First-principles data

Cu3SnO5 (P1) by HSE06+D3 => V/N 11.0 Å^3/atom
Mg2VO3 (Ibam) by derived from the RPA on the spins' coupling (on r2SCAN+U's orbitals) => RPA energy of the ferromagnetic state relative to the most stable antiparallel order 213 meV per magnetic atom
ZrFe5Ge (P6_3/mmc) by r2SCAN => calculated energy band gap 0.00 eV
AgCuRhTiO4 (Pm) by r2SCAN+U => E_f -1.59 eV per atom
Na3Li2Fe3Zr2Ti2O15 (P3) by HSE06 => calculated direct band gap 3.38 eV
V2CN (P63/mmc) by r2SCAN => calculated energy band gap 0.00 eV
ZrMnAu2 (P63/mmc) by r2SCAN => net magnetization 0.00 μB/atom
GaHfN2 (P3m1) by r2SCAN => calculated density 9.53 g/cm³, E_hull (compound itself excluded from the hull) 146 meV per atom, cohesive energy (E_coh) 5.86 eV per atom, total DOS at the Fermi energy 0.22 per eV per atom
LuFe6Ga6 (Immm) by r2SCAN => calculated density 8.46 g/cm³, E_hull (compound itself excluded from the hull) -21 meV per atom, cohesive energy (E_coh) 4.07 eV per atom, total DOS at the Fermi energy 0.39 per eV per atom
ZnPd2SiO5 (P222_1) by r2SCAN => calculated density 5.73 g/cm³, E_hull (compound itself excluded from the hull) 58 meV per atom, cohesive energy (E_coh) 4.76 eV per atom, total DOS at the Fermi energy 0.06 per eV per atom
TaOsIr (Pnma) by r2SCAN => E_f -0.47 eV per atom
OsNbO4 (Pnc2) by r2SCAN => E_hull (compound itself excluded from the hull) 68 meV per atom
CsFe3Ti3F22 (P1) by r2SCAN+U => E_f -3.13 eV per atom
Ra2LaNbO6 (C2/m), nonmagnetic calculation by HSE06 => V/N 16.6 Å^3/atom
CrWF7 (P-1) by r2SCAN+U+rVV10 => V/N 12.7 Å^3/atom
Ru3Au5 (Cmmm) by r2SCAN => site magnetic moment (max.) 1.68 μ_B, saturation magnetisation μ_0M_s 0.00 T, absolute value of the spin polarization at EF 0.00 %, energy of the lowest non-ferromagnetic order relative to the ferromagnetic state -35 meV per magnetic atom
LiFe2Ga4 (P4/mmm) by r2SCAN (remark: not an altermagnet) => maximum spin polarization of the current over all directions 0.00 %, maximum altermagnetic splitting ΔE_max 0.00 eV, avg. altermagnetic splitting ΔE_avg 0.000 eV
Zn2MoTc2N6 (Cm) by r2SCAN => calculated density 7.46 g/cm³, E_hull (compound itself excluded from the hull) 42 meV per atom, cohesive energy (E_coh) 4.76 eV per atom
Ce2MnSe4 (P2_1) by r2SCAN => calculated direct band gap 0.89 eV
TmWO3(PO4) (P21) by PET-OMat, harmonic, on a structure that the potential relaxed and DFT didn't => minimum optical mode frequency at Γ from a machine-learning force field (MLFF, imaginary modes negative) 27 cm^-1, highest Γ-point phonon frequency without LO-TO splitting (machine-learning potential) 1053 cm^-1, lowest phonon frequency at cell-doubling wavevectors from a machine-learning potential (negative if imaginary) 12 cm^-1, MLIP minimum phonon frequency ω_min (negative if imaginary, otherwise 0) 0 cm^-1, upper limit of the phonon spectrum predicted by an ML potential 1118 cm^-1, MLIP-predicted mean phonon wavenumber 432 cm^-1
AuTaO4 (P4_2/mcm) by r2SCAN => E_f -1.61 eV per atom
Ni2Pd5Cu4Au (P4/mmm), double counting: fixed, bands: pbesol, kelvin: 600 by PBEsol+DMFT at 600 K with a fixed double counting, paramagnetic => DMFT-calculated electronic gap of the paramagnet 0.0 eV
thallium orthosilicate (P4_2/n) by HSE06 => calculated energy band gap 2.45 eV
chromium monophosphide (Pnma), double counting: fixed, bands: pbesol, kelvin: 600 by PBEsol+DMFT at 600 K with a fixed double counting, paramagnetic => DMFT-calculated electronic gap of the paramagnet 0.0 eV, correlation-induced mass enhancement calculated with DMFT 3.60, γ_DMFT per f.u. 23.5 mJ/(mol K²), largest PM-state long-lived site magnetic moment along one axis calculated with DMFT 1.60 μ_B, largest instantaneous local magnetic moment along one axis from DMFT 2.49 μ_B